Simulation summary

Formula & Space group & Case & Method & Calculated electronic band gap [eV] \\
\hline
CaFeN2Sr & C2/m, No. 12 & on the lattice of BaCaFeN2 & PBEsol & 0.00 \\